Simulation summary

1. GaInCu$_2$Te$_4$ (I$\bar{4}$, tetragonal), (110)-oriented surface: r²SCAN+rVV10 specific surface energy 0.5 J/m^2